DFT results

LiN₃Na₂O₆ (Cm), V_N⁰ center (2-fold site), 24 atoms per supercell / HSE06@PBE / calculated energy separation between the highest filled and lowest empty states 2.659 eV / net spin magnetic moment per cell 1 Bohr magnetons / largest local magnetic moment (spin contribution) 0.309 Bohr magnetons
ordered Sn₀.₃₇₅Si₀.₆₂₅ (Cmm2), V_Si⁰ center (site 3 of 3), 32 atoms per supercell / PBEsol / calculated energy separation between the highest filled and lowest empty states 0.000 eV
Mo4SeTe7 (P3m1), neutral Mo-on-Te antisite (site 5 of 7), 36-atom cell / r²SCAN (remark: doubtful: the moment doesn't fit the electron count, so bands are partly filled on this k-mesh) / calculated energy separation between the highest filled and lowest empty states 0.000 eV
ordered Ge₀.₁Si₀.₉ (P1), V_Si⁰ center (site 3 of 9), 30 atoms per supercell / optB88-vdW / calculated energy separation between the highest filled and lowest empty states 0.000 eV
Al₂InN₆Sc₃ (P4mm), Nᵢ⁰ center, 48 atoms per supercell / r²SCAN0 / calculated energy separation between the highest filled and lowest empty states 0.000 eV
ordered Ge₀.₆₂₅Si₀.₃₇₅ (P3m1), Liᵢ⁰ center, 32 atoms per supercell / GFN1-xTB (tight binding) / calculated energy separation between the highest filled and lowest empty states 0.000 eV
ordered WSe₁.₅Te₀.₅ (Cm), Te_W⁰ center (site 2 of 3), 24 atoms per supercell / rVV10 / calculated energy separation between the highest filled and lowest empty states 0.000 eV
Cs2AgBiF6 (Fm-3m), neutral Cs vacancy, 30-atom cell / HSE06 / calculated energy separation between the highest filled and lowest empty states 0.000 eV
ordered In₀.₇₅Ga₀.₂₅Te₀.₅Se₀.₅ (P3m1) / PBEsol+D3(BJ) / calculated energy separation between the highest filled and lowest empty states 0.079 eV
Sn5Si7 (P1) / LDA / calculated energy separation between the highest filled and lowest empty states 0.024 eV
ordered HgS₀.₆₂₅Se₀.₃₇₅ (P3m1) / PBEsol / calculated energy separation between the highest filled and lowest empty states 0.000 eV
ordered W₀.₅Mo₀.₅S₁.₅Te₀.₅ (P3m1), V_S⁰ center (site 1 of 3), 24 atoms per supercell / HSE06 (remark: doubtful: the step to a band edge, which was taken from another method's bands, may not hold here) / calculated energy separation between the highest filled and lowest empty states 0.000 eV
In3Ga2Al3N8 (Pm), C substituting for N (site 5 of 8), 12.5% C / LDA / calculated energy separation between the highest filled and lowest empty states 0.000 eV
ordered In₀.₅Al₀.₂₅Ga₀.₂₅As₀.₇₅Sb₀.₂₅ (Pm) / HSE06 (remark: doubtful: the step to a band edge, which was taken from another method's bands, may not hold here) / calculated energy separation between the highest filled and lowest empty states 0.157 eV
ordered In₀.₇₅Ga₀.₂₅P₀.₇₅As₀.₂₅ (R3m), V_P⁰ center (next to 4 In), 32 atoms per supercell / PBEsol / calculated energy separation between the highest filled and lowest empty states 0.000 eV
ordered Mg₀.₁₂₅Cd₀.₃₇₅Zn₀.₅O (Cm), Cu_Zn center (site 1 of 3), Cu doping level: 12.5% / PBEsol / calculated energy separation between the highest filled and lowest empty states 0.000 eV
ordered Cd₀.₅Hg₀.₅S (Cm) / rev-vdW-DF2 / calculated energy separation between the highest filled and lowest empty states 0.131 eV
ordered Mg₀.₅Zn₀.₅S₀.₇₅Se₀.₂₅ (P3m1), Sb_S center (next to 1 Mg and 3 Zn), with 16.7% antimony and +1.6% equibiaxial strain parallel to (0001) in the ordered crystal's frame / LDA / calculated energy separation between the highest filled and lowest empty states 0.000 eV
marcasite ruthenium diphosphide, Ge_P center, Ge doping level: 12.5% / r²SCAN / calculated energy separation between the highest filled and lowest empty states 0.000 eV
Y2Sc2In3N7 (Imm2), C substituting for N (site 1 of 7), 14.3% C / HSE03 / calculated energy separation between the highest filled and lowest empty states 0.000 eV
Pt₃S₄Se₄Sn (P2/m) / PBE / calculated energy separation between the highest filled and lowest empty states 0.160 eV
hexagonal barium titanate (P6₃/mmc), Fe_Ti center (site 2 of 2), substituted fraction x = 1/6 / HSE06 / calculated energy separation between the highest filled and lowest empty states 0.000 eV / net spin magnetic moment per cell 4 Bohr magnetons / largest local magnetic moment (spin contribution) 3.738 Bohr magnetons
In5PAs4 (I-4), Te substituting for As, 25% Te / LDA / calculated energy separation between the highest filled and lowest empty states 0.000 eV
Si6CGe5 (Pmm2), neutral C-on-Si antisite (site 4 of 4), 48-atom cell / HSE06 / calculated energy separation between the highest filled and lowest empty states 0.085 eV
ordered In₀.₅Al₀.₅As₀.₂₅Sb₀.₇₅ (Pm), V_Al⁰ center (site 1 of 4), 32 atoms per supercell / PBE+D3(BJ) / calculated energy separation between the highest filled and lowest empty states 0.000 eV
SiSn (F-43m), neutral Sn interstitial, 32-atom cell / PBEsol / calculated energy separation between the highest filled and lowest empty states 0.043 eV
Ge5Si (P21), Mn substituting for Si, 1 in 4 / HSE06 (remark: doubtful: the moment doesn't fit the electron count, so bands are partly filled on this k-mesh) / calculated energy separation between the highest filled and lowest empty states 0.000 eV / net spin magnetic moment per cell 3.75 Bohr magnetons / largest local magnetic moment (spin contribution) 3.941 Bohr magnetons
CrGeTe₃, chromium-site vanadium in a sheet, V doping level: 25% / HSE06 / calculated energy separation between the highest filled and lowest empty states 1.014 eV / net spin magnetic moment per cell 11 Bohr magnetons / largest local magnetic moment (spin contribution) 3.439 Bohr magnetons
ordered In₀.₅Ga₀.₅Se₀.₇₅Te₀.₂₅ (P3m1) / PBE+D3 / calculated energy separation between the highest filled and lowest empty states 0.042 eV
ordered In₀.₇₅Ga₀.₂₅Se₀.₅S₀.₅ (R3m), In_Ga⁰ center, +2.4% biaxial strain in the (0001) plane of the ordered structure, 32-atom supercell / rev-vdW-DF2 / calculated energy separation between the highest filled and lowest empty states 0.138 eV
ordered In₀.₅Ga₀.₅P₀.₂₅As₀.₇₅ (R3m), Ge_As center (next to 1 Ga and 3 In), Ge doping level: 16.7% / HSE06 / calculated energy separation between the highest filled and lowest empty states 0.000 eV
Al2NP (P3m1), Si substituting for P, 1 in 9 / r²SCAN (remark: doubtful: the moment doesn't fit the electron count, so bands are partly filled on this k-mesh) / calculated energy separation between the highest filled and lowest empty states 0.000 eV